r2SCAN+rVV10 gives an M-phase (P21/c) HfO2 (001) film with 2 layers of metal ions and vacuum on both sides (relaxed in-plane lattice parameters, as-cut surface areas, clean surfaces) (remark: not checked against measurements; the film left that phase as it relaxed, and what it became depends on the search) an effective coordination number (ECN) in cation layer 1 from the surface, top and bottom averaged of 4.9.
r2SCAN+rVV10 gives a free-standing (100) film of 3 cation layers cut from body-centred tetragonal (P42/mnm) GaN (bare slab, Miller indices for a 5.5 × 5.5 × 3.2 Å cell) (remark: not checked against measurements) an effective coordination number (ECN) in cation layer 1 from the surface, top and bottom averaged of 3.3 and an effective coordination number (ECN) in cation layer 2 from the surface, top and bottom averaged of 3.8.
r2SCAN+rVV10 gives a free-standing (112) slab of tetragonal (P42/nmc) ZrO2 with 8 cation layers (3 adsorbed NH3 per face per 37 Å² surface unit cell, indices based on a 3.6 × 3.6 × 5.2 Å unit cell) (remark: not checked against measurements; it may have no barrier to the lower form; only metastable) an effective coordination number (ECN) in cation layer 1 from the surface, top and bottom averaged of 6.2, an effective coordination number (ECN) in cation layer 2 from the surface, top and bottom averaged of 6.6, an effective coordination number (ECN) in cation layer 3 from the surface, top and bottom averaged of 6.8 and an effective coordination number (ECN) in cation layer 4 from the surface, top and bottom averaged of 6.6.
r2SCAN+rVV10 predicts that a free-standing (100) slab of tetragonal (P42/nmc) Hf0.5Zr0.5O2 with 7 cation layers (indices defined for lattice constants 3.6, 3.6, 5.2 Å, hafnium and zirconium occupying alternate planes, nothing adsorbed) (remark: not checked against measurements; the film left that phase as it relaxed, and what it became depends on the search) has an effective coordination number (ECN) in cation layer 1 from the surface, top and bottom averaged of 5.7, an effective coordination number (ECN) in cation layer 2 from the surface, top and bottom averaged of 6.7, an effective coordination number (ECN) in cation layer 3 from the surface, top and bottom averaged of 6.0 and an effective coordination number (ECN) in cation layer 4 from the surface, top and bottom averaged of 7.3.
r2SCAN+rVV10 predicts that an unsupported slab model of β-Ga2O3(-201) built from 6 cation layers of the C2/m crystal (indexing cell 12.2 × 3.0 × 5.8 Å, surface cell 2×1, HF coverage per face: 2 per 45 Å²) (remark: not checked against measurements) has an effective coordination number (ECN) in cation layer 1 from the surface, top and bottom averaged of 5.2, an effective coordination number (ECN) in cation layer 2 from the surface, top and bottom averaged of 4.8 and an effective coordination number (ECN) in cation layer 3 from the surface, top and bottom averaged of 4.9.
r2SCAN+rVV10 predicts that a (001)-cut slab of θ-Al2O3 (C2/m) with 6 cationic layers and vacuum on both sides (indexing cell 11.8 × 2.9 × 5.6 Å, surface cell 2×1, H2O coverage per face: 5 per 34 Å²) (remark: not checked against measurements) has an effective coordination number (ECN) in cation layer 1 from the surface, top and bottom averaged of 4.9, an effective coordination number (ECN) in cation layer 2 from the surface, top and bottom averaged of 4.9 and an effective coordination number (ECN) in cation layer 3 from the surface, top and bottom averaged of 4.9.
r2SCAN+rVV10 predicts that a free-standing (001) film of 10 cation layers cut from rutile (P42/mnm) TiO2 (2×2 cell, with 2 H2O taken up on each face per 84 Å² cell) (remark: not checked against measurements) has an effective coordination number (ECN) in cation layer 1 from the surface, top and bottom averaged of 4.3, an effective coordination number (ECN) in cation layer 2 from the surface, top and bottom averaged of 4.5, an effective coordination number (ECN) in cation layer 3 from the surface, top and bottom averaged of 5.5, an effective coordination number (ECN) in cation layer 4 from the surface, top and bottom averaged of 5.6 and an effective coordination number (ECN) in cation layer 5 from the surface, top and bottom averaged of 5.8.
r2SCAN+rVV10 predicts that a free-standing (100)-cut slab of CaF₂-type CeO2 (Fm-3m) containing 2 cation planes (no adsorbates) (remark: not checked against measurements; it may have no barrier to the lower form; only metastable) has a layer-resolved ECoN, cation layer 1 from the higher-E_vac surface of 5.4 and a layer-resolved ECoN, cation layer 2 from the higher-E_vac surface of 5.2.
r2SCAN+rVV10 gives a (100)-cut slab of B1-MgO (Fm-3m) with 8 cationic layers and vacuum on both sides (2×2 in-plane cell, uptake of 1 H2O per face per 35 Å²) (remark: not checked against measurements) an effective coordination number (ECN) in cation layer 1 from the surface, top and bottom averaged of 5.2, an effective coordination number (ECN) in cation layer 2 from the surface, top and bottom averaged of 6.0, an effective coordination number (ECN) in cation layer 3 from the surface, top and bottom averaged of 6.0 and an effective coordination number (ECN) in cation layer 4 from the surface, top and bottom averaged of 6.0.
r2SCAN+rVV10 predicts that a freestanding (0001)-oriented film of wurtzite AlN (P63mc, 10 cation layers thick) ((2×2) surface cell, OH⁻ on the positive face and H⁺ on the negative face, 3 of each added per 33 Å²) (remark: not checked against measurements) has a cation layer 1 effective coordination number (layers numbered from the +P face) of 4.4, a cation layer 2 effective coordination number (layers numbered from the +P face) of 4.0, a cation layer 3 effective coordination number (layers numbered from the +P face) of 4.0, a cation layer 4 effective coordination number (layers numbered from the +P face) of 4.0, a cation layer 5 effective coordination number (layers numbered from the +P face) of 4.0 and a cation layer 6 effective coordination number (layers numbered from the +P face) of 4.0.
r2SCAN+rVV10 predicts that a (001)-cut slab of alpha-PbO2-type SnO2 (Pbcn) with 7 cationic layers and vacuum on both sides (bare slab, Miller indices for a 4.7 × 5.7 × 5.2 Å cell) (remark: not checked against measurements) has an effective coordination number (ECN) in cation layer 1 from the surface, top and bottom averaged of 4.8, an effective coordination number (ECN) in cation layer 2 from the surface, top and bottom averaged of 5.9, an effective coordination number (ECN) in cation layer 3 from the surface, top and bottom averaged of 6.0 and an effective coordination number (ECN) in cation layer 4 from the surface, top and bottom averaged of 6.0.